crystal & symmetry & system & theory & result \\
\hline
MnZnTe2 & R-3m & +0.8% uniaxial strain along [0001] & DFT-PBEsol & a-axis length 3.879 Å; cell parameter along the c axis 20.40 Å; ρ_calc 7.038 g/cm³; mean distance to the closest neighbouring atom 2.783 Å; shortest Mn–neighbor distance in the first coordination shell 2.753 Å; longest Mn–neighbour distance in the first coordination sphere 2.753 Å \\
Au7Gd2Mg9Sr2 & P-4m2 & - & PBE+U & a-axis length 4.516 Å; cell parameter along the c axis 23.27 Å \\